DFT results

## Cu2ZnIn (space group P4/mmm)
DFT-r2SCAN results
ωp: 7.87 eV
Fermi-surface rms average of vF: 14.4 ×10⁵ m/s
λ × ρ0: 11.7 ×10⁻¹⁶ Ω m²
lowest plasma frequency ωp: 6.66 eV
highest plasma frequency ωp in any direction: 8.40 eV
resistivity scaling figure of merit ρλ for the best axis: 10.4 ×10⁻¹⁶ Ω m²

## Hf2Fe2CoRhAl2 (space group P-4m2, tetragonal), Fe-57 Moessbauer spectrometry
DFT-r2SCAN results
average isomer shift relative to α-Fe: 0.19 mm/s